Computed values

1. RuO4 adsorbed on NH2/NH3-terminated GaN(0001), 3 NH2 and 1 NH3 per 4 top Ga atoms, intact molecule, surface coverage 0.95 nm^-2: r²SCAN+rVV10 (remark: the gap nearly closes, so it's sensitive to the cell and method; the slab has an unscreened polarization field) minimum non-bonding separation of adsorbate Ru from surface N 3.18 Å, largest change in Ru–O bond distance upon adsorption 0.008 Å